| Crystal | System | Method | Remark | Calculated energy band gap [eV] |
|---|---|---|---|---|
| polar o-phase of HfO2 (Pca2₁) | clamped to the polar phase's (111) plane at +2% biaxial strain, in its own lowest orientation | r²SCAN+rVV10 | not checked against measurements | 4.91 |